compound; case; functional; remark; theoretical band centre of the minority-spin Te p impurity band in the band gap above the VBM [eV]; theoretical minimum energy of the minority-spin Te p impurity band in the band gap, measured from the valence-band edge [eV]; theoretical top of the spin-minority Te p states within the gap relative to the valence band maximum [eV]; electron filling of the spin-minority Te p-derived gap level [%]; share on Te of the minority-spin Te p level in the gap [%]
hexagonal AlN (P63mc) with Te substituting for 6.25% of the N atoms (3.0×10²¹ cm⁻³); periodic dopants in charge state q = 0, undoped lattice parameters from r2SCAN, w/o SOC; r2SCAN; "not checked against measurements; the structure may be peculiar to so small a cell"; 0.88; 0.56; 1.37; 100; 47